Calculated properties

Task: estimate the r²SCAN result for an O atom (bonded to 1 In, 1 Ga and 2 Zn; 2.88 Å from the defect) at an O vacancy holding two H (charge +2; as one H on metal and a hydroxyl; the missing O was bonded to 1 In, 1 Ga and 2 Zn; nearest metals Zn at 2.0 Å, Zn at 2.0 Å, In at 2.2 Å, Ga at 2.4 Å and Zn at 3.4 Å) in amorphous indium gallium zinc oxide with an atomic ratio of In:Ga:Zn = 1:1:2 (remark: not checked against measurements; a learned potential made the glass; without the cell's charged background, about 0.2 eV higher per unit of positive charge; with the core hole its sign may differ).
Answer: O 1s binding energy shift in the initial-state approximation, relative to the O mean in the pristine film 1.02 eV and initial-state O 1s core-level shift (CLS) from the same atom's binding energy in the pristine structure 0.30 eV

Task: estimate the r²SCAN result for an O atom (bonded to 3 Ga; 2.81 Å from the defect) at interstitial H (charge -1; as a hydroxyl; nearest metals Ga at 2.4 Å, Zn at 2.5 Å, Zn at 2.5 Å, Ga at 2.6 Å and Ga at 2.7 Å) in amorphous gallium-zinc oxide (5:1 Ga:Zn) (remark: not checked against measurements; a learned potential made the glass; metals trap two of the electrons; includes a lasting rearrangement of the glass; without the cell's charged background, about 0.2 eV higher per unit of positive charge; with the core hole its sign may differ).
Answer: O 1s binding energy shift in the initial-state approximation, relative to the O mean in the pristine film 0.31 eV and initial-state O 1s core-level shift (CLS) from the same atom's binding energy in the pristine structure 0.44 eV

Q: What does r²SCAN give for an O atom (bonded to 2 Ga and 1 Zn; 3.39 Å from the defect) at interstitial H (charge +1; as a hydroxyl; nearest metals Ga at 2.5 Å, Ga at 2.5 Å, Ga at 2.8 Å, Ga at 2.8 Å and In at 3.0 Å) in amorphous indium gallium zinc oxide with an atomic ratio of In:Ga:Zn = 1:4:1 (remark: not checked against measurements; a learned potential made the glass; without the cell's charged background, about 0.2 eV higher per unit of positive charge; with the core hole its sign may differ)?
A: The O 1s binding energy shift in the initial-state approximation, relative to the O mean in the pristine film is -0.76 eV and the initial-state O 1s core-level shift (CLS) from the same atom's binding energy in the pristine structure is 0.12 eV.

Q: What does r²SCAN give for an O atom (bonded to 3 In; 3.27 Å from the defect) at interstitial H (charge -1; as a hydroxyl; nearest metals Zn at 2.4 Å, In at 2.5 Å, Zn at 2.6 Å, In at 2.8 Å and In at 3.1 Å) in amorphous indium-zinc oxide (2:1 In:Zn) (remark: not checked against measurements; a learned potential made the glass; metals trap two of the electrons, and in HSE06 such forms are almost never as stable as charge +1; includes a lasting rearrangement of the glass; without the cell's charged background, about 0.2 eV higher per unit of positive charge; with the core hole its sign may differ)?
A: The O 1s binding energy shift in the initial-state approximation, relative to the O mean in the pristine film is 0.12 eV and the initial-state O 1s core-level shift (CLS) from the same atom's binding energy in the pristine structure is -0.31 eV.

Q: What does r²SCAN give for an O atom (bonded to 3 In and 1 Ga; 2.78 Å from the defect) at an O vacancy holding two H (charge 0; as two H on metals; the missing O was bonded to 1 In and 2 Ga; nearest metals Ga at 1.9 Å, Ga at 2.0 Å, In at 2.5 Å, In at 3.1 Å and In at 3.3 Å) in amorphous indium-gallium oxide (2:1 In:Ga) (remark: not checked against measurements; a learned potential made the glass; with the core hole its sign may differ)?
A: The O 1s binding energy shift in the initial-state approximation, relative to the O mean in the pristine film is 0.47 eV and the initial-state O 1s core-level shift (CLS) from the same atom's binding energy in the pristine structure is 0.21 eV.

Task: estimate the r²SCAN result for an O atom (bonded to 1 In and 2 Ga; 3.34 Å from the defect) (the higher in shift of 2 such) at an O vacancy (charge 0; the missing O was bonded to 3 In and 1 Ga; nearest metals In at 1.7 Å, Ga at 2.1 Å, In at 2.3 Å, In at 2.4 Å and Ga at 3.0 Å) in amorphous indium-gallium oxide (1:2 In:Ga) (remark: not checked against measurements; a learned potential made the glass; with the core hole its sign may differ).
Answer: O 1s binding energy shift in the initial-state approximation, relative to the O mean in the pristine film -0.39 eV and initial-state O 1s core-level shift (CLS) from the same atom's binding energy in the pristine structure -0.17 eV

Q: What does r²SCAN give for an O atom (bonded to 1 Ga and 2 Zn; 3.52 Å from the defect) at an O vacancy (charge +2; the missing O was bonded to 1 Ga and 3 Zn; nearest metals Ga at 2.1 Å, Zn at 2.2 Å, Zn at 2.3 Å, Zn at 2.4 Å and Zn at 3.7 Å) in amorphous gallium-zinc oxide (1:1 Ga:Zn) (remark: not checked against measurements; a learned potential made the glass; without the cell's charged background, about 0.2 eV higher per unit of positive charge; with the core hole its sign may differ)?
A: The O 1s binding energy shift in the initial-state approximation, relative to the O mean in the pristine film is 0.17 eV and the initial-state O 1s core-level shift (CLS) from the same atom's binding energy in the pristine structure is 0.23 eV.

Task: estimate the r²SCAN result for an O atom (bonded to 2 In and 1 Ga; 3.34 Å from the defect) at an O vacancy (charge +2; the missing O was bonded to 2 In and 1 Ga; nearest metals Ga at 2.1 Å, In at 2.5 Å, In at 2.7 Å, In at 3.1 Å and In at 3.2 Å) in amorphous In-Ga oxide (In:Ga = 3:1) (remark: not checked against measurements; a learned potential made the glass; without the cell's charged background, about 0.2 eV higher per unit of positive charge; with the core hole its sign may differ).
Answer: O 1s binding energy shift in the initial-state approximation, relative to the O mean in the pristine film 0.36 eV and initial-state O 1s core-level shift (CLS) from the same atom's binding energy in the pristine structure 0.36 eV

Task: estimate the r²SCAN result for an O atom (neighbours Ga at 1.83 Å (which has 4 O), Zn at 1.98 Å (5 O), Zn at 2.02 Å (4 O), In at 2.24 Å (6 O); 2.24 Å from the defect) at an O vacancy (charge +2; the missing O was bonded to 2 Ga and 2 Zn; nearest metals Ga at 2.1 Å, Zn at 2.2 Å, Zn at 2.3 Å, Ga at 2.4 Å and In at 3.4 Å) in a-InGaZnO4 (cooling rate 3 K/ps) (remark: not checked against measurements; a learned potential made the glass; without the cell's charged background, about 0.2 eV higher per unit of positive charge; with the core hole its sign may differ).
Answer: O 1s binding energy shift in the initial-state approximation, relative to the O mean in the pristine film 0.03 eV and initial-state O 1s core-level shift (CLS) from the same atom's binding energy in the pristine structure 0.94 eV

Task: estimate the r²SCAN result for an O atom (bonded to 4 In; 3.91 Å from the defect) at an O vacancy (charge +2; the missing O was bonded to 3 In and 1 Zn; nearest metals Zn at 2.1 Å, In at 2.4 Å, In at 2.5 Å, In at 2.6 Å and In at 3.1 Å) in amorphous indium-zinc oxide (5:1 In:Zn) (remark: not checked against measurements; a learned potential made the glass; without the cell's charged background, about 0.2 eV higher per unit of positive charge; with the core hole its sign may differ).
Answer: O 1s binding energy shift in the initial-state approximation, relative to the O mean in the pristine film 0.63 eV and initial-state O 1s core-level shift (CLS) from the same atom's binding energy in the pristine structure -0.04 eV

Task: estimate the r²SCAN result for an O atom (bonded to 1 In and 3 Zn; 3.20 Å from the defect) at an O vacancy holding two H (charge 0; as two H on metals; the missing O was bonded to 4 In; nearest metals In at 2.2 Å, In at 2.3 Å, In at 2.4 Å, In at 2.8 Å and Zn at 3.0 Å) in amorphous In-Ga-Zn oxide (In:Ga:Zn = 2:1:3) (remark: not checked against measurements; a learned potential made the glass; with the core hole its sign may differ).
Answer: O 1s binding energy shift in the initial-state approximation, relative to the O mean in the pristine film 0.01 eV and initial-state O 1s core-level shift (CLS) from the same atom's binding energy in the pristine structure 0.04 eV

Q: What does r²SCAN give for an O atom (of a hydroxyl; neighbours Zn at 2.06 Å (which has 4 O), Zn at 2.07 Å (4 O), In at 2.18 Å (6 O); H at 0.979 Å; 0.98 Å from the defect) at interstitial H (charge +1; as a hydroxyl; nearest metals Zn at 2.3 Å, Zn at 2.5 Å, Zn at 2.5 Å, Zn at 2.5 Å and In at 2.6 Å) in amorphous indium-zinc oxide (1:3 In:Zn) (remark: not checked against measurements; a learned potential made the glass; without the cell's charged background, about 0.2 eV higher per unit of positive charge; with the core hole its sign may differ)?
A: The O 1s binding energy shift in the initial-state approximation, relative to the O mean in the pristine film is 1.17 eV and the initial-state O 1s core-level shift (CLS) from the same atom's binding energy in the pristine structure is 1.91 eV.